Calculated properties

compound	system	theory	ZPE(adsorbed state before reaction) − ZPE(separated reactants) [eV]	ΔE_ZPE of the overall reaction, from separated reactants to separated products [eV]
Cl-terminated Si(001)-(2×1) with rebonded SB steps	reaction PH3(g) + Cl* → PH2* + HCl(g) (exchange with a surface group; the two bonds swap partners) at a surface Si atom that is rebonded to a step, A = 4.73 nm² per surface cell	r2SCAN+rVV10	0.06	-0.01